When TiTaNb2Mo4 (R-3m, no. 166) (on the lattice of TiTaW2Mo4) is calculated with r2SCAN, the 300 K lattice-scattering resistivity in the basal plane is 11.16 uOhm cm, the 300 K lattice-scattering resistivity along c is 11.34 uOhm cm, the electron-phonon mass enhancement parameter λ is 0.541 and the electronic mean free path ℓ at 300 K is 6.816 nm.
When Ti4MoIr3 (I4/mmm, no. 139) is calculated with r2SCAN, the 300 K lattice-scattering resistivity in the basal plane is 27.14 uOhm cm, the 300 K lattice-scattering resistivity along c is 48.10 uOhm cm, the electron-phonon mass enhancement parameter λ is 0.451 and the electronic mean free path ℓ at 300 K is 5.087 nm.
We ran r2SCAN on Pt3Au (P4/mmm, no. 123) and found that its 300 K lattice-scattering resistivity in the basal plane is 13.37 uOhm cm, its 300 K lattice-scattering resistivity along c is 16.47 uOhm cm, its electron-phonon mass enhancement parameter λ is 0.549 and its electronic mean free path ℓ at 300 K is 6.108 nm.
When Ba2ZnSi (R3m, no. 160) is calculated with r2SCAN (remark: doubtful), the 300 K lattice-scattering resistivity in the basal plane is 69.98 uOhm cm, the 300 K lattice-scattering resistivity along c is 106.9 uOhm cm, the electron-phonon mass enhancement parameter λ is 0.347 and the electronic mean free path ℓ at 300 K is 7.508 nm.
We ran r2SCAN on Mo3Cu2Al (P4/mmm, no. 123) (remark: doubtful) and found that its 300 K lattice-scattering resistivity in the basal plane is 15.54 uOhm cm, its 300 K lattice-scattering resistivity along c is 55.36 uOhm cm, its electron-phonon mass enhancement parameter λ is 0.475 and its electronic mean free path ℓ at 300 K is 6.516 nm.
We ran PBEsol on VTiCN (R3m, no. 160) and found that its 300 K lattice-scattering resistivity in the basal plane is 27.29 uOhm cm, its 300 K lattice-scattering resistivity along c is 39.09 uOhm cm, its electron-phonon mass enhancement parameter λ is 0.629 and its electronic mean free path ℓ at 300 K is 3.259 nm.
When Ta5W3 (P4/mmm, no. 123) is calculated with PBEsol, the 300 K lattice-scattering resistivity in the basal plane is 8.080 uOhm cm, the 300 K lattice-scattering resistivity along c is 13.87 uOhm cm, the electron-phonon mass enhancement parameter λ is 0.498 and the electronic mean free path ℓ at 300 K is 8.094 nm.
When ZrNbSe4 (I-4m2, no. 119) (-1.5% uniaxial strain along [001], other dimensions held) is calculated with PBEsol, the 300 K lattice-scattering resistivity in the basal plane is 105.8 uOhm cm, the 300 K lattice-scattering resistivity along c is 171.7 uOhm cm, the electron-phonon mass enhancement parameter λ is 0.842 and the electronic mean free path ℓ at 300 K is 2.267 nm.
We ran r2SCAN on MgLaPd2Ge2 (P-3m1, no. 164) and found that its 300 K lattice-scattering resistivity in the basal plane is 43.38 uOhm cm, its 300 K lattice-scattering resistivity along c is 79.73 uOhm cm, its electron-phonon mass enhancement parameter λ is 1.337 and its electronic mean free path ℓ at 300 K is 3.062 nm.
We ran r2SCAN on ZrRuNiSi2 (I-4m2) and found that its 300 K lattice-scattering resistivity in the basal plane is 26.02 uOhm cm, its 300 K lattice-scattering resistivity along c is 14.24 uOhm cm, its electron-phonon mass enhancement parameter λ is 0.364 and its electronic mean free path ℓ at 300 K is 6.855 nm.
When TiTaNbC3 (P4mm, no. 99) is calculated with r2SCAN, the 300 K lattice-scattering resistivity in the basal plane is 24.76 uOhm cm, the 300 K lattice-scattering resistivity along c is 21.84 uOhm cm, the electron-phonon mass enhancement parameter λ is 0.772 and the electronic mean free path ℓ at 300 K is 4.163 nm.
We ran PBEsol on ZrNbN2 (P-6, no. 174) (on the lattice of ZrWN2) and found that its 300 K lattice-scattering resistivity in the basal plane is 99.37 uOhm cm, its 300 K lattice-scattering resistivity along c is 48.27 uOhm cm, its electron-phonon mass enhancement parameter λ is 0.529 and its electronic mean free path ℓ at 300 K is 3.358 nm.
We ran PBEsol on BaAu2Ga (R-3m) (on the lattice of BaCu2Ga) and found that its 300 K lattice-scattering resistivity in the basal plane is 12.57 uOhm cm, its 300 K lattice-scattering resistivity along c is 55.12 uOhm cm, its electron-phonon mass enhancement parameter λ is 0.521 and its electronic mean free path ℓ at 300 K is 7.312 nm.
When In2NAs (R3m, no. 160) (on the lattice of In2NP) is calculated with PBEsol (remark: doubtful), the 300 K lattice-scattering resistivity in the basal plane is 78.99 uOhm cm, the 300 K lattice-scattering resistivity along c is 160.8 uOhm cm, the electron-phonon mass enhancement parameter λ is 0.373 and the electronic mean free path ℓ at 300 K is 6.460 nm.
We ran r2SCAN on Au2AgSn (I-4m2, no. 119) and found that its 300 K lattice-scattering resistivity in the basal plane is 13.21 uOhm cm, its 300 K lattice-scattering resistivity along c is 23.70 uOhm cm, its electron-phonon mass enhancement parameter λ is 0.512 and its electronic mean free path ℓ at 300 K is 8.799 nm.
When hexagonal ZrP (P63/mmc) is calculated with PBEsol, the 300 K lattice-scattering resistivity in the basal plane is 21.52 uOhm cm, the 300 K lattice-scattering resistivity along c is 32.98 uOhm cm, the electron-phonon mass enhancement parameter λ is 0.210 and the electronic mean free path ℓ at 300 K is 11.49 nm.
When La2Cu2I (P-6m2, no. 187) (on the lattice of La2Ni2I) is calculated with r2SCAN, the 300 K lattice-scattering resistivity in the basal plane is 77.13 uOhm cm, the 300 K lattice-scattering resistivity along c is 501.8 uOhm cm, the electron-phonon mass enhancement parameter λ is 0.683 and the electronic mean free path ℓ at 300 K is 2.373 nm.
We ran r2SCAN on HfTiBS (P-3m1, no. 164) and found that its 300 K lattice-scattering resistivity in the basal plane is 20.20 uOhm cm, its 300 K lattice-scattering resistivity along c is 143.2 uOhm cm, its electron-phonon mass enhancement parameter λ is 0.378 and its electronic mean free path ℓ at 300 K is 5.266 nm.
We ran r2SCAN on LaPdIn3 (I4mm, no. 107) and found that its 300 K lattice-scattering resistivity in the basal plane is 25.74 uOhm cm, its 300 K lattice-scattering resistivity along c is 35.16 uOhm cm, its electron-phonon mass enhancement parameter λ is 0.538 and its electronic mean free path ℓ at 300 K is 6.222 nm.
When Ta (Im-3m) (+2% uniaxial strain along [001], other dimensions held) is calculated with PBEsol, the 300 K lattice-scattering resistivity in the basal plane is 13.54 uOhm cm, the 300 K lattice-scattering resistivity along c is 14.09 uOhm cm, the electron-phonon mass enhancement parameter λ is 0.985 and the electronic mean free path ℓ at 300 K is 3.421 nm. When unstrained Ta (Im-3m) is measured, the resistivity is 12.5 μΩ cm and the electron–phonon coupling constant is 0.65 (by McMillan's formula, from Tc and Debye temperature, mu* = 0.13). When unstrained Ta (bcc, Im-3m) is measured, the resistivity is 12.5 μΩ cm (298 K).
When Ru5CoAl6 (P4/mmm, no. 123) is calculated with r2SCAN, the 300 K lattice-scattering resistivity in the basal plane is 8.173 uOhm cm, the 300 K lattice-scattering resistivity along c is 15.13 uOhm cm, the electron-phonon mass enhancement parameter λ is 0.341 and the electronic mean free path ℓ at 300 K is 8.622 nm.
We ran PBEsol on TiVAl6 (P4/mmm, no. 123) and found that its 300 K lattice-scattering resistivity in the basal plane is 17.90 uOhm cm, its 300 K lattice-scattering resistivity along c is 24.57 uOhm cm, its electron-phonon mass enhancement parameter λ is 0.104 and its electronic mean free path ℓ at 300 K is 14.68 nm.
When Ta2V2C3 (R3m) (on the lattice of Ta2Nb2C3) is calculated with PBEsol (remark: doubtful), the 300 K lattice-scattering resistivity in the basal plane is 130.6 uOhm cm, the 300 K lattice-scattering resistivity along c is 216.1 uOhm cm, the electron-phonon mass enhancement parameter λ is 0.759 and the electronic mean free path ℓ at 300 K is 2.568 nm.
We ran r2SCAN on MgTi2C (P63/mmc) and found that its 300 K lattice-scattering resistivity in the basal plane is 15.70 uOhm cm, its 300 K lattice-scattering resistivity along c is 45.12 uOhm cm, its electron-phonon mass enhancement parameter λ is 0.260 and its electronic mean free path ℓ at 300 K is 7.605 nm.